Computed values

compound	symmetry	system	method	remark	result
Ca6Mg3AgAu2	Cmmm	-	DFT (LDA)	-	calculated band gap 0.00 eV
Br₂I₂OW	#12	-	rVV10	-	density of states within about 0.2 eV of the Fermi energy 0.140 states/eV per atom; modulus of rigidity (Hill average) 17.60 GPa; VRH Young's modulus 44.50 GPa; Poisson's ratio (Hill) 0.264
HfSc₂Te₄	#65	-1% biaxial strain in the (001) plane	DFT-r2SCAN	-	lowest zone-center optical phonon frequency (negative if imaginary) 43.02 cm^-1
Si	#65	-	DFT (LDA)	-	density of states within about 0.4 eV of the Fermi energy 0.357 states/eV per atom; highest zone-center phonon frequency of the computed cell 352.7 cm^-1
AuCuPdZn	#47	-	SevenNet-l3i5 (machine-learned potential)	-	modulus of rigidity (Hill average) 34.11 GPa; VRH Young's modulus 94.41 GPa; Poisson's ratio (Hill) 0.384; vL (polycrystal) 3.863 km s⁻¹; polycrystalline transverse sound velocity 1.677 km s⁻¹; elastic Debye temperature θD 229.7 K
CrMn₂Ta₂V	#12	-	DFT-PBEsol	-	density of states within about 0.2 eV of the Fermi energy 1.113 states/eV per atom; electron spin polarization in an energy window around EF 15.80 %; modulus of rigidity (Hill average) 85.48 GPa; VRH Young's modulus 229.9 GPa; maximum spin magnetic moment on a single atom 0.715 Bohr magnetons; Poisson's ratio (Hill) 0.344
CoRuSc₂	#123	-	SevenNet-0 (machine-learned potential)	-	modulus of rigidity (Hill average) 32.31 GPa; VRH Young's modulus 90.48 GPa; elastic modulus C11 207.7 GPa; elastic modulus C12 122.9 GPa; elastic modulus C13 124.5 GPa; elastic modulus C33 198.8 GPa
Ga₃Y	#221	-	TM	-	density of states within about 0.2 eV of the Fermi energy 0.412 states/eV per atom; average electron speed at the Fermi level 7.316 10⁵ m/s
BaMnFeP2	I-4m2	-	r²SCAN+rVV10	doubtful: the cells may be in different spin or electronic states, so their differences needn't come from the stated change	density of states within about 0.4 eV of the Fermi energy 0.670 states/eV per atom
BrLaO₂Pb	#107	+1% biaxial strain in the (001) plane	DFT-r2SCAN	without LO-TO splitting	maximum zone-center phonon frequency (no LO-TO splitting) 423 cm^-1
AlPt₂	#139	-	DFT-r2SCAN	-	density of states within about 0.2 eV of the Fermi energy 0.341 states/eV per atom; average electron speed at the Fermi level 9.029 10⁵ m/s; orientationally averaged unscreened plasma frequency 7.642 eV; unscreened plasma energy in the basal plane 7.553 eV; Drude ħω_p (c-axis component) 7.818 eV; orientationally averaged ρλ figure of merit 8.871 10⁻¹⁶ Ω m²
CHfNV	#129	-	vdW-DF-C09	-	density of states within about 0.2 eV of the Fermi energy 0.429 states/eV per atom